formula, space group, functional, DD-r2SCANH minimum direct gap minus fundamental gap [eV]
BaGe2S5, Fd-3m, DD-r2SCANH with spin-orbit coupling, 0.00
Li2HgGeSe4, Pc, DD-r2SCANH with spin-orbit coupling, 0.00
Ba2LuPaO6, Fm-3m, DD-r2SCANH with spin-orbit coupling, 0.02
Mg2TiO4, Pnma, DD-r2SCANH, 0.11
BaMgSnS4, Ama2, DD-r2SCANH with spin-orbit coupling, 0.00
CsBePO4, F-43m, DD-r2SCANH with spin-orbit coupling, 0.00
Si4O7(OH)2, P2_1, DD-r2SCANH, 0.03
low-cristobalite AlPO4, C2221, DD-r2SCANH, 0.00
LiAlF4, Cccm, DD-r2SCANH, 0.00
BeGeN2, I-42d, DD-r2SCANH with spin-orbit coupling, 0.06
Li4Cu2Se3, I4/mmm, DD-r2SCANH with spin-orbit coupling, 0.00
LaI3, P6_3/m, DD-r2SCANH with spin-orbit coupling, 0.00